Task: estimate the r²SCAN+rVV10 result for Co(CO)₃(NO) on Si(111) terminated by one H atom per surface Si atom (intact molecule, surface coverage 0.87 nm^-2).
Answer: shortest nonbonded distance from adsorbate O to surface H 2.73 Å